DFT results

Ag4In7Sn (P-43m, #215) was studied in PBE, where its formation enthalpy equals -0.03 eV/atom.
Ga3PAs2 (P3m1) was studied in LDA, where its a equals 3.917 Å, its c-axis length equals 9.599 Å, its calculated density equals 5.077 g/cm^3 and its avg. NN distance r_NN equals 2.381 Å.
LaBiAl2O6 (I-42m, #121) was studied in HSE06@PBE, where its calculated energy band gap equals 3.86 eV.
KSrCO3F (P-6m2) (on the lattice of KCaCO3F) was studied in GLLB-SC (remark: doubtful), where its average electron effective mass equals 2.07 m0.
CuAu-ordered GaAlN2 was studied in CHGNet 0.3.0 (machine-learned potential), where its mean atomic volume equals 11.2 Å³/atom.
Within PET-OMAD-S (machine-learned potential), NbTi3Si4 (Pmmm) is found to have a formation enthalpy of -0.57 eV/atom.
Within PBE+U, BaLu2Co2O7 (C2/m, #12) is found to have a mean atomic volume of 12.1 Å³/atom.
rock-salt NaF (Fm-3m, #225) was studied in HSE06@PBE, where its calculated minimum vertical band gap equals 8.243 eV. In the lab, NaF (Fm-3m) shows a band gap of 11.5 eV.
A two-dimensional structure of TaWS4 (under an in-plane biaxial strain of +1.2%) was studied in PBE, where its avg. NN distance r_NN equals 2.444 Å, its thickness excluding van der Waals radii equals 3.110 Å, its shortest Ta–neighbor distance in the first coordination shell equals 2.467 Å and its longest Ta bond length in the first coordination shell equals 2.490 Å.
TaWMo2 (P2/m) (+1% biaxial strain in the (001) plane) was studied in revPBE, where its mean density of states in a window of roughly ±0.2 eV centred on E_F equals 0.422 states/eV per atom, its average electron speed at the Fermi level equals 7.104 10⁵ m/s, its strain energy equals 4.440 meV atom⁻¹ and its average in-plane stress (σ_xx + σ_yy)/2 (tensile > 0) equals 4.023 GPa.
Sc2In2GaN5 (R3m, #160) (under uniaxial strain of +3% in the [0001] direction) was studied in PBEsol, where its average transverse strain equals -0.536 %.
Within PBE, SnMo3Te8 (Pmm2) is found to have a calculated energy band gap of 0.00 eV.